compound	symmetry	case	functional	remark	substitution energy [eV]
KO3Cl phase II	R3m	Ba substituting for K, 1 in 7	revPBE	doubtful: it includes the strain energy of another functional's geometry	1.0
TiSnS2Te2	P3m1	substitutional chlorine impurity at the sulfur site (next to 3 Sn), 1/8 substitution	PBE+D3(BJ)	-	-0.5
BiSbSe2Te	R3m	Br substituting for Te, 1 in 7	r2SCAN+D3(BJ)	-	0.0
RhIr3O8	Cmmm	substitutional chlorine impurity at the oxygen site (site 2 of 3), 1/16 substitution	DFT (PBEsol)	-	2.9